We ran r2SCAN meta-GGA on alpha-MnO(OH) and found that its crystal density is 4.16 g/cm³, its formation energy with respect to competing phases is -22 meV per atom and its cohesive energy (E<sub>coh</sub>) is 4.52 eV atom⁻¹. Experimentally, it has a density of 4140 kg/m³ (groutite, α).